Computed values

Calculations on F-43m 3C-SiC with Sb impurities filling 6.25% of the C sites (N_Sb = 3.0×10²¹ cm⁻³) (neutral dopants arranged periodically, fixed undoped r2SCAN cell, without spin-orbit interaction) with HSE06 on r2SCAN geometries (remark: not checked against measurements) yield a mean energy of the lowest Sb p level in the valence band (above the valence band edge) of -0.970 eV, a bottom of the lowest Sb p level in the valence band (above the valence band edge) of -1.01 eV, a top of the lowest Sb p level in the valence band (above the valence band edge) of -0.950 eV, a filling of the lowest Sb p level in the valence band of 100 % and a share on Sb of the lowest Sb p level in the valence band of 39 %.